Calculated properties

CuAu-ordered AlGaAs₂, substitutional Mn impurity at the Ga site (Mn_{Ga}), ordered alloy
functional: DD-RSH-CAM
remark: this method missed its lab check
highest stable charge q: 0.00 e
q_min (lowest stable charge state): -1 e

B-tantalum(V) oxide [C2/c], substitutional W impurity at the Ta site (W_{Ta})
functional: DD-RSH-CAM
highest stable charge q: 1 e

free-standing 2H-MoSe₂ monolayer with Zn at the Mo site
functional: dielectric-dependent range-separated hybrid r2SCAN
highest accessible stable charge state q: 1 e
q_min (stable charge states): -2 e

HfO₂ (hafnium dioxide) [Pca2₁], substitutional Bi impurity at the Hf site (Bi_{Hf})
functional: DFT-HSE06
remark: this method missed its lab check
highest stable charge q: 1 e
q_min (lowest stable charge state): -1 e